First-principles data

Q: What does r2SCAN+D3(BJ) give for anatase IrO2 [I41/amd]?
A: The theoretical bandgap is 0.00 eV.
When IrO2 (rutile, P42/mnm) is measured, the band gap is 0 eV (metallic, no gap).

Q: What does r2SCAN give for the (100) surface of SnGe4 [C2/m] (6.1 Å film, hydrogen-capped)?
A: The EA is 3.61 eV.

Task: estimate the PBEsol result for Hg2AlIn3Te8 [C2].
Answer: theoretical bandgap 0.65 eV

Q: What does HSE06 give for a neutral Ge-on-Si antisite (site 3 of 3) in ordered Ge0.7Si0.3 [R3m] (simulation box of 40 atoms)?
A: The theoretical largest energy gap near the Fermi level is 0.967 eV and the theoretical E_LUMO − E_HOMO is 0.967 eV.